First-principles data

## Rb2NaUSe4 (rubidium sodium uranium selenide) (P2/m)
r2SCAN+rVV10 results
avg. Bader charge (Rb): 0.79 e
avg. Bader charge (Na): 0.86 e
avg. Bader charge (U): 2.02 e
avg. Bader charge (Se): -1.11 e

## Ba2 O10 P2 U1 (C2/m)
DFT (r2SCAN) results
avg. Bader charge (Ba): 1.71 e
avg. Bader charge (U): 3.07 e
avg. Bader charge (P): 3.86 e
avg. Bader charge (O): -1.42 e

## Ag2 In1 S1 Se2 (Cc)
r2SCAN+rVV10 results
avg. Bader charge (Ag): 0.40 e
avg. Bader charge (In): 1.17 e
avg. Bader charge (Se): -0.62 e
avg. Bader charge (S): -0.73 e

## Y-Hf-Pt-Ga compound Y2HfPt4Ga3 (P-4m2)
DFT (r2SCAN) results
avg. Bader charge (Y): 1.82 e
avg. Bader charge (Hf): 1.65 e
avg. Bader charge (Pt): -1.49 e
avg. Bader charge (Ga): 0.22 e

## Ti6ZnAl2 (C2/m)
DFT (r2SCAN) results
avg. Bader charge (Ti): 0.60 e
avg. Bader charge (Zn): -1.20 e
avg. Bader charge (Al): -1.05 e

## MnScO3 (P63cm)
r2SCAN+U results
avg. Bader charge (Mn): 1.80 e
avg. Bader charge (Sc): 2.13 e
avg. Bader charge (O): -1.31 e

## Y4AlGe4 (C2/m)
DFT (r2SCAN) results
avg. Bader charge (Y): 1.54 e
avg. Bader charge (Al): 0.46 e
avg. Bader charge (Ge): -1.66 e

## BaCdCl4 (barium cadmium chloride) (P4/nbm)
r2SCAN+rVV10 results
avg. Bader charge (Ba): 1.63 e
avg. Bader charge (Cd): 1.22 e
avg. Bader charge (Cl): -0.71 e

## Cs6WCl12 (cesium tungsten chloride) (R-3)
r2SCAN+rVV10 results
avg. Bader charge (Cs): 0.87 e
avg. Bader charge (W): 2.44 e
avg. Bader charge (Cl): -0.64 e

## Mg2ZnMoO6 (magnesium zinc molybdenum oxide) (R3)
DFT (r2SCAN) results
avg. Bader charge (Mg): 1.77 e
avg. Bader charge (Zn): 1.32 e
avg. Bader charge (Mo): 2.84 e
avg. Bader charge (O): -1.28 e

## LaYPd4Ge2 (P-6m2)
DFT (r2SCAN) results
avg. Bader charge (La): 1.59 e
avg. Bader charge (Y): 1.81 e
avg. Bader charge (Pd): -0.78 e
avg. Bader charge (Ge): -0.13 e

## Ba3WO6 (barium tungsten oxide) (Fm-3m)
DFT (r2SCAN) results
avg. Bader charge (Ba): 1.60 e
avg. Bader charge (W): 3.17 e
avg. Bader charge (O): -1.33 e

## Au4Zn5 (I4/mmm)
DFT (r2SCAN) results
avg. Bader charge (Au): -0.55 e
avg. Bader charge (Zn): 0.44 e

## BaAgMnCl6 (barium silver manganese chloride) (P-31c)
r2SCAN+U+rVV10 results
avg. Bader charge (Ag): 0.78 e
avg. Bader charge (Ba): 1.63 e
avg. Bader charge (Mn): 1.52 e
avg. Bader charge (Cl): -0.66 e

## Bi2CoO6 (bismuth cobalt oxide) (P4_2/mnm)
r2SCAN+U results
avg. Bader charge (Bi): 2.60 e
avg. Bader charge (Co): 1.52 e
avg. Bader charge (O): -1.12 e

## La-Pd-In compound La5PdIn2 (Pbam)
DFT (r2SCAN) results
avg. Bader charge (La): 1.08 e
avg. Bader charge (Pd): -1.92 e
avg. Bader charge (In): -1.73 e

## Li-In compound Li2In (Cmcm)
DFT (r2SCAN) results
avg. Bader charge (Li): 0.85 e
avg. Bader charge (In): -1.69 e

## Sc-Co-Ga compound Sc4Co3Ga (P4/mmm)
DFT (r2SCAN) results
avg. Bader charge (Sc): 1.44 e
avg. Bader charge (Co): -1.42 e
avg. Bader charge (Ga): -1.50 e

## C11H15ClN2O2 (P2_1/m)
r2SCAN+rVV10 results
avg. Bader charge (C): 0.12 e
avg. Bader charge (H): 0.07 e
avg. Bader charge (O): -0.53 e
avg. Bader charge (N): -0.51 e
avg. Bader charge (Cl): -0.26 e

## B12 Ba8 Ga10 O41 (P-1)
DFT (r2SCAN) results
avg. Bader charge (Ba): 1.67 e
avg. Bader charge (Ga): 1.97 e
avg. Bader charge (B): 2.41 e
avg. Bader charge (O): -1.51 e

## Ba-Pt-Ga compound Ba2Pt3Ga5 (Ibam)
DFT (r2SCAN) results
avg. Bader charge (Ba): 1.26 e
avg. Bader charge (Pt): -1.19 e
avg. Bader charge (Ga): 0.21 e

## Sb2 Si2 Y5 (Cmce)
r2SCAN+rVV10 results
avg. Bader charge (Y): 1.57 e
avg. Bader charge (Si): -2.09 e
avg. Bader charge (Sb): -1.85 e

## Zr-Co-Cu-In compound ZrCoCuIn (F-43m)
DFT (r2SCAN) results
avg. Bader charge (Zr): 1.42 e
avg. Bader charge (Co): -0.69 e
avg. Bader charge (Cu): -0.65 e
avg. Bader charge (In): -0.08 e

## Ca3 Fe2 O14 Si4 (C2/c)
r2SCAN+U results
avg. Bader charge (Ca): 1.65 e
avg. Bader charge (Fe): 1.94 e
avg. Bader charge (Si): 3.31 e
avg. Bader charge (O): -1.58 e